Simulation summary

When the band of the symmetric Mo-O stretch of O bonded to Mo (one mode per cell) at the reacting site before the step O-MoO2Cl* + H2O → O-MoO2(OH)* + HCl (earlier: MoO2Cl2 binds at O-H and loses Cl as HCl) on a-InGaZnO₄ terminated by OH at an areal density of 6.9 nm⁻² (1.2 nm² per periodic cell) is calculated with r2SCAN+rVV10 (remark: not checked against measurements; one small patch, and a learned potential made the glass), the IR intensity per cell with the field normal to the surface is 38 km/mol.

When the gas-phase ligand exchange Al(CH3)2Cl + Si(CH3)3(N(CH3)2) → Al(N(CH3)2)(CH3)2 + SiCl(CH3)3 is calculated with PBE0-D3(BJ)//ωB97X-D3(BJ) (remark: not checked against measurements), the heat of reaction ΔH at 298 K is 17.1 kJ/mol.

We ran PBE0-D3(BJ)//ωB97X-D3(BJ) on the reactant complex of the gas-phase reaction MoCp2 + SiH3NHSiH3 → MoH(N(SiH3)2)Cp2 (triplet; second reactant: a molecular model of an imide bridge; surface modeled: silicon nitride) (remark: not checked against measurements) and found that its H − H(separated reactants) at 298 K is -29.6 kJ/mol.

We ran DFT-HSE06 on a defect pair of an Y atom occupying a Zr lattice site and a Cl atom occupying an O lattice site (Y_Zr–Cl_O) in m-ZrO₂ (charge -1, spin 1/2, on the O site with 3 Zr at a mean 2.09 Å, about C1 symmetry, nucleus: O with 4 Zr at 2.15 to 2.29 Å, 3.76 Å from the atom with the most spin) and found that its principal component of A(¹⁷O) with the smallest absolute value is 1.53 MHz, its ¹⁷O HFC principal value Aii (second largest in magnitude) is 1.70 MHz, its oxygen-17 hyperfine interaction tensor eigenvalue farthest from zero is -5.40 MHz and its core-polarization contribution to the ¹⁷O isotropic hyperfine coupling constant is 1.50 MHz.

We ran PBEsol on r2SCAN geometries on an In atom occupying a B lattice site (In_B) in ZrB₂ in No. 191 (element-rich limits at μi = μi(pure element) or where a vacancy formation energy reaches zero, other compounds neglected) (remark: not checked against measurements; may not be converged with the cell's size) and found that its solution energy of In under Zr-rich conditions, relative to bulk In is 4.98 eV and its solution energy of In under B-rich conditions, relative to bulk In is 6.60 eV.

When gaseous TaCl4(OCH2CF3) (name: tetrachloro(2,2,2-trifluoroethoxo)tantalum) is calculated with binary-encounter-Bethe (BEB) theory on G0W0 levels//ωB97X-D3(BJ) (remark: not checked against measurements), the total EI cross section (100 eV) is 25.6 Å², the total EI cross section (200 eV) is 21.0 Å², the total EI cross section (500 eV) is 12.7 Å² and the total EI cross section (1000 eV) is 7.80 Å².

When Ti-site Ge in amorphous Ti₄₂C₁₇N₄₁ (averaged over sites) is calculated with DFT-r2SCAN (remark: not checked against measurements; a learned potential made the glass; some hops differ from the host atom's; sites were chosen for an easy hop of the host's atom), the vacancy binding energy, Eb, with a neighbouring Ti vacancy (positive if attractive) is 0.53 eV.

We ran DFT-r2SCAN on a Si dangling bond (backed by three Si) near the interface of Al2O3 on Si(001) (0.5 Å into the Si from interface 2, the lower (001) face of Si against Al2O3, total charge 0, reaction: Si-H → H in one of that atom's back bonds) (remark: one path at one site in one model; only H's modes are counted; the same calculation in HSE06 missed its lab check) and found that its ZPE(TS) − ZPE(initial state), H isotope is -0.045 eV, its zero-point energy correction to the forward activation energy, with deuterium is -0.032 eV, its zero-point correction to the reverse barrier with hydrogen is -0.026 eV, its ΔZPE‡_rev (D) is -0.019 eV, its zero-point energy correction to the reaction energy, with hydrogen is -0.019 eV and its ΔE_ZPE (reaction, D) is -0.013 eV.

We ran LAK ΔSCF on r2SCAN geometries on an O atom (of a hydroxyl; neighbours Zn at 2.06 Å (which has 5 O), Zn at 2.07 Å (4 O), Zn at 2.10 Å (3 O); H at 0.970 Å; 0.97 Å from the defect) at interstitial H (charge -1; as a hydroxyl; nearest metals Zn at 2.3 Å, Zn at 2.3 Å, Zn at 2.4 Å, Zn at 2.4 Å and Zn at 2.5 Å) in amorphous gallium-zinc oxide (1:5 Ga:Zn) (remark: a learned potential made the glass; it may ionize in a larger cell; metals trap two of the electrons, and in HSE06 such forms are almost never as stable as charge +1; includes a lasting rearrangement of the glass; without the cell's charged background, about 0.2 eV higher per unit of positive charge) and found that its O 1s core-level binding energy shift relative to the O average in the defect-free film is 0.74 eV.

We ran CCSD(T)//ωB97X-D3(BJ) on the gas-phase reaction WO(OH)₂F₂ + H₂O → WO(OH)₃F + HF (remark: the same calculation in ωB97M-V missed its lab check on activation energies; the saddle lies below the separated products; its basis overbinds saddles with such heavy atoms, so the barrier is probably too low) and found that its activation enthalpy at 298 K relative to the separated reactants on the singlet surface is -2.8 kJ/mol.

We ran r2SCAN+rVV10 on a free-standing (0001) film of 6 cation layers cut from wurtzite (P63mc) GaN (2×2 cell, with 2 × (NH2⁻ added on the positive face and H⁺ added on the negative face) per 35 Å² cell) (remark: not checked against measurements) and found that its mean M–(μ_3-N) bond distance on the face with negative bound charge is 1.86 Å, its mean net atomic charge from Bader analysis for nitrogen bonded to 3 cations on the face at the negative end of the polarisation is -1.56 e, its average M–NH distance for NH bridging 3 metal centers on the P− side is 1.95 Å and its mean Bader charge of μ_3-NH on the face at the negative end of the polarization is -1.08 e.

When the gas-phase reaction Ti(NH₂)₃I + NH₃ → Ti(NH₂)₄ + HI is calculated with PW6B95-D3(BJ)//ωB97X-D3(BJ) (remark: the same calculation in ωB97M-V missed its lab check on transition metals' reaction enthalpies), the heat of reaction ΔH at 298 K is 96.2 kJ/mol.